{"compound": "Cr3IrN", "space_group": "Pm-3m", "method": "r2SCAN+SOC", "electronic density of states near the Fermi level (within about 0.2 eV) [states/eV per atom]": 0.984, "maximum site-projected spin moment [μB]": 0.914, "largest magnitude of the atomic orbital moment μ_L [μB]": 0.064}
{"compound": "SnPSe", "space_group": "Pnna", "system": "-2% biaxial strain in the (001) plane", "method": "r2SCAN+rVV10", "mean atomic volume [Å^3/atom]": 27.2}
{"compound": "In2B4PSb5", "space_group": "P3m1", "method": "rev-vdW-DF2", "theoretical band gap [eV]": 0.00}
{"compound": "BiAuCs2", "space_group": "Cmcm, #63", "system": "+1.5% (100) biaxial strain", "method": "MACE-MPA-0 (machine-learned potential)", "energy relative to the unstrained structure [meV atom⁻¹]": 1.646, "direction-averaged in-plane stress σ_ip (positive for tension) [GPa]": 0.368}
{"compound": "Ti2Sr2P2OF2", "space_group": "I4/mmm, #139", "method": "SevenNet-l3i5 (machine-learned potential)", "lowest zone-centre optic mode frequency (negative when imaginary) [cm^-1]": -146.4}
{"compound": "Cu15Pd", "space_group": "P-6m2, #187", "method": "LDA", "electronic density of states near the Fermi level (within about 0.4 eV) [states/eV per atom]": 0.344}
{"compound": "C12H24N2S2", "space_group": "P-1, #2", "system": "at 4.5 gigapascals", "method": "HSE06+D3(BJ)", "mean atomic volume [Å^3/atom]": 7.1}
{"compound": "Ni12AlSi3", "space_group": "P4/mmm", "system": "+3% uniaxial strain along [001]", "method": "r2SCAN", "mean transverse normal strain [%]": -0.966}